Simulation summary

| Compound | Space group | System | Functional | Remark | Result |
|---|---|---|---|---|---|
| arsenic triiodide | No. 148 | P = 1 GPa | r²SCAN+D3(BJ) | - | min. optical phonon freq. at Γ (imag. as negative) 41.52 cm^-1 |
| VPtNi | No. 44 | uniaxially strained by -2% along [100] | GGA-PBEsol | - | density of states within about 0.2 eV of the Fermi energy 0.741 states/eV per atom; ⟨vF⟩ 3.931 10⁵ m/s; E_strained − E_unstrained 5.533 meV atom⁻¹; stress along the uniaxial loading direction (positive for tension) -7.542 GPa |
| CuSe₂NbO₇ | No. 63 | - | r²SCAN+D3(BJ) | - | enthalpy of formation -1.35 eV per atom |
| Li₃Ni₄SnO₈ | No. 2 | - | PBE+U | - | lattice parameter a 5.973 Å; unit cell dimension b 5.980 Å; lattice parameter c 5.993 Å |
| YLuTa2O8 | P2 | -1.2% biaxial strain in the (010) plane | SCAN | - | reciprocal of the direction-averaged inverse hole effective mass 2.032 m_e |
| Pt4GeSi | P-6m2 | - | MACE-MPA-0 (machine-learned potential) | - | min. optical phonon freq. at Γ (imag. as negative) -161.5 cm^-1 |
| Ta₃Se₄ | No. 12 | - | GGA-PBEsol | - | density of states within about 0.2 eV of the Fermi energy 0.486 states/eV per atom |
| beta-molybdenum disilicide | - | - | HSE06 hybrid DFT | - | calculated minimum direct band gap 1.092 eV |
| In2GaAlSe6 | P-6m2 | - | PBEsol+D3 | doubtful | elastic tensor component C44 31.04 GPa; Hill-averaged Poisson ratio 0.367; longitudinal wave velocity of the polycrystalline aggregate 4.146 km s⁻¹; transverse wave speed cT in a polycrystalline solid 1.899 km s⁻¹; elastic Debye temperature θD 219.6 K |
| RbMn₄VO₇ | No. 36 | - | r2SCAN meta-GGA | - | largest single-site spin moment (m_max) 4.360 μ_B |
| Zr₂InC MAX phase | No. 194 | -1% (0001) biaxial strain | PET-MAD-S 1.6 (machine-learned potential) | - | V/N 18.2 Å3/atom |
| NdFeC₂ | No. 76 | - | GGA-PBE | - | lattice parameter a 3.805 Å; lattice parameter c 14.54 Å |
| Mg₂Mn₄S₅Se | No. 156 | - | MS2 | - | magnetic moment per atom 1.67 μB per atom |
| RhCoNi2 | C2/m | - | r2SCAN meta-GGA | - | density of states within about 0.2 eV of the Fermi energy 0.938 states/eV per atom; ⟨vF⟩ 3.476 10⁵ m/s; spin polarization near the Fermi level -65.21 %; largest single-site spin moment (m_max) 2.007 μ_B |
| Ga₂SeS | No. 164 | - | PBE+D3(BJ) | - | V/N 23.0 Å3/atom |
| LaLuAl₂O₆ | No. 146 | +1% (0001) biaxial strain | GGA-PBE | - | reciprocal of the direction-averaged inverse hole effective mass 0.972 m_e; E_strained − E_unstrained 2.707 meV atom⁻¹; avg. in-plane stress (+ = tension) 4.263 GPa |